Calculated properties

HSE run on Cs₂LiYI₆ (Fm3̄m, cubic) (remark: without LO-TO splitting) finished: top optical phonon = 182 cm-1
TM run on V4Si3GeS4 (I-42m) finished: density of states within about 0.4 eV of the Fermi level = 0.596 states/eV per atom